DFT results

HSE gives mcbirneyite (V2Cu3O8) (temperature: 300) (remark: without scattering by spins) a highest principal lattice thermal conductivity at room temperature from the Peierls–Boltzmann equation with the HSE06 hybrid functional of 11.06 W/(m K), a mean lattice contribution to the thermal conductivity at room temperature with all elements monoisotopic (Boltzmann equation, HSE06) of 6.60 W/(m K), a κ_lat (a axis, 300 K, HSE06 BTE) of 8.17 W/(m K), a BTE-calculated LTC along the b axis at room temperature using HSE06 of 3.59 W/(m K) and a lattice part of the thermal conductivity parallel to c at room temperature (Boltzmann transport theory, HSE06 hybrid DFT) of 6.71 W/(m K).
HSE predicts that Ni2MgF6 (space group P-31m, trigonal) (temperature: 300) (remark: without scattering by spins) has a highest principal lattice thermal conductivity at room temperature from the Peierls–Boltzmann equation with the HSE06 hybrid functional of 10.14 W/(m K), a mean lattice contribution to the thermal conductivity at room temperature with all elements monoisotopic (Boltzmann equation, HSE06) of 9.54 W/(m K), a κ_lat (a axis, 300 K, HSE06 BTE) of 10.14 W/(m K), a BTE-calculated LTC along the b axis at room temperature using HSE06 of 10.14 W/(m K) and a lattice part of the thermal conductivity parallel to c at room temperature (Boltzmann transport theory, HSE06 hybrid DFT) of 7.92 W/(m K).
HSE predicts that delafossite CuRhO2 (space group R-3m) has a highest principal lattice thermal conductivity at room temperature from the Peierls–Boltzmann equation with the HSE06 hybrid functional of 114.13 W/(m K).
HSE predicts that tetragonal SiS2 (space group I-42d) (temperature: 300) has a highest principal lattice thermal conductivity at room temperature from the Peierls–Boltzmann equation with the HSE06 hybrid functional of 15.31 W/(m K), a mean lattice contribution to the thermal conductivity at room temperature with all elements monoisotopic (Boltzmann equation, HSE06) of 14.09 W/(m K), a relative weight of the four-phonon channel in the scattering of phonons that carry heat, from HSE06-based Boltzmann transport at room temperature of 11.5 %, a MFP below which phonons contribute 50% of κ_lat at room temperature (HSE06, BTE) of 47.1 nm, a κ_lat (a axis, 300 K, HSE06 BTE) of 13.12 W/(m K) and a BTE-calculated LTC along the b axis at room temperature using HSE06 of 13.12 W/(m K).
HSE predicts that YLi5S4 (space group Immm, orthorhombic) (temperature: 300) has a highest principal lattice thermal conductivity at room temperature from the Peierls–Boltzmann equation with the HSE06 hybrid functional of 6.16 W/(m K), a mean lattice contribution to the thermal conductivity at room temperature with all elements monoisotopic (Boltzmann equation, HSE06) of 4.27 W/(m K), a relative weight of the four-phonon channel in the scattering of phonons that carry heat, from HSE06-based Boltzmann transport at room temperature of 8.1 %, a MFP below which phonons contribute 50% of κ_lat at room temperature (HSE06, BTE) of 20.8 nm, a κ_lat (a axis, 300 K, HSE06 BTE) of 6.16 W/(m K) and a BTE-calculated LTC along the b axis at room temperature using HSE06 of 3.26 W/(m K).
HSE gives ilmenite-type TiZnO3 (space group R-3, rhombohedral) a highest principal lattice thermal conductivity at room temperature from the Peierls–Boltzmann equation with the HSE06 hybrid functional of 5.99 W/(m K).
HSE predicts that Al2CuAgSe4 (space group I-42m, tetragonal) has a highest principal lattice thermal conductivity at room temperature from the Peierls–Boltzmann equation with the HSE06 hybrid functional of 3.01 W/(m K).
HSE gives orthorhombic ScLaO3 (space group Pnma, orthorhombic) (temperature: 300) a highest principal lattice thermal conductivity at room temperature from the Peierls–Boltzmann equation with the HSE06 hybrid functional of 5.55 W/(m K), a mean lattice contribution to the thermal conductivity at room temperature with all elements monoisotopic (Boltzmann equation, HSE06) of 5.16 W/(m K), a relative weight of the four-phonon channel in the scattering of phonons that carry heat, from HSE06-based Boltzmann transport at room temperature of 8.6 %, a MFP below which phonons contribute 50% of κ_lat at room temperature (HSE06, BTE) of 79.8 nm, a κ_lat (a axis, 300 K, HSE06 BTE) of 4.60 W/(m K) and a BTE-calculated LTC along the b axis at room temperature using HSE06 of 5.31 W/(m K).
HSE gives La2Zr2O7 (space group Fd-3m) a highest principal lattice thermal conductivity at room temperature from the Peierls–Boltzmann equation with the HSE06 hybrid functional of 2.10 W/(m K).
HSE06+D3 predicts that orthorhombic SiSe2 (temperature: 300) has a highest principal lattice thermal conductivity at room temperature from the Peierls–Boltzmann equation with the HSE06 hybrid functional of 16.54 W/(m K), a mean lattice contribution to the thermal conductivity at room temperature with all elements monoisotopic (Boltzmann equation, HSE06) of 6.63 W/(m K), a relative weight of the four-phonon channel in the scattering of phonons that carry heat, from HSE06-based Boltzmann transport at room temperature of 17.5 %, a MFP below which phonons contribute 50% of κ_lat at room temperature (HSE06, BTE) of 21.3 nm, a κ_lat (a axis, 300 K, HSE06 BTE) of 1.23 W/(m K) and a BTE-calculated LTC along the b axis at room temperature using HSE06 of 1.16 W/(m K).
HSE predicts that ZnCa2Te2S (space group Cmc21, orthorhombic) (temperature: 300) has a highest principal lattice thermal conductivity at room temperature from the Peierls–Boltzmann equation with the HSE06 hybrid functional of 3.37 W/(m K), a mean lattice contribution to the thermal conductivity at room temperature with all elements monoisotopic (Boltzmann equation, HSE06) of 2.64 W/(m K), a relative weight of the four-phonon channel in the scattering of phonons that carry heat, from HSE06-based Boltzmann transport at room temperature of 8.5 %, a MFP below which phonons contribute 50% of κ_lat at room temperature (HSE06, BTE) of 33.9 nm, a κ_lat (a axis, 300 K, HSE06 BTE) of 2.00 W/(m K) and a BTE-calculated LTC along the b axis at room temperature using HSE06 of 2.48 W/(m K).
HSE predicts that Tb2O3 (space group C2/m) has a highest principal lattice thermal conductivity at room temperature from the Peierls–Boltzmann equation with the HSE06 hybrid functional of 4.01 W/(m K) and a κL enhancement of the isotopically pure crystal over natural abundance at room temperature in HSE06 of 0 %.
HSE gives Cu2AgSbS4 (space group I-42m, tetragonal) (temperature: 300) a highest principal lattice thermal conductivity at room temperature from the Peierls–Boltzmann equation with the HSE06 hybrid functional of 1.81 W/(m K), a mean lattice contribution to the thermal conductivity at room temperature with all elements monoisotopic (Boltzmann equation, HSE06) of 1.79 W/(m K), a relative weight of the four-phonon channel in the scattering of phonons that carry heat, from HSE06-based Boltzmann transport at room temperature of 29.0 %, a MFP below which phonons contribute 50% of κ_lat at room temperature (HSE06, BTE) of 48.9 nm, a κ_lat (a axis, 300 K, HSE06 BTE) of 1.81 W/(m K) and a BTE-calculated LTC along the b axis at room temperature using HSE06 of 1.81 W/(m K).
HSE gives Al2YN3 (space group Cmc21, orthorhombic) a highest principal lattice thermal conductivity at room temperature from the Peierls–Boltzmann equation with the HSE06 hybrid functional of 21.97 W/(m K).
HSE gives chalcopyrite CuAlSe2 (space group I-42d) a highest principal lattice thermal conductivity at room temperature from the Peierls–Boltzmann equation with the HSE06 hybrid functional of 5.82 W/(m K).
HSE gives rutile SnO2 (temperature: 300) a highest principal lattice thermal conductivity at room temperature from the Peierls–Boltzmann equation with the HSE06 hybrid functional of 61.22 W/(m K), a mean lattice contribution to the thermal conductivity at room temperature with all elements monoisotopic (Boltzmann equation, HSE06) of 49.49 W/(m K), a relative weight of the four-phonon channel in the scattering of phonons that carry heat, from HSE06-based Boltzmann transport at room temperature of 3.4 %, a MFP below which phonons contribute 50% of κ_lat at room temperature (HSE06, BTE) of 83.7 nm, a κ_lat (a axis, 300 K, HSE06 BTE) of 39.70 W/(m K) and a BTE-calculated LTC along the b axis at room temperature using HSE06 of 39.70 W/(m K). Measurements on it find a thermal conductivity of 55 W/(m K) (rutile, in the basal plane).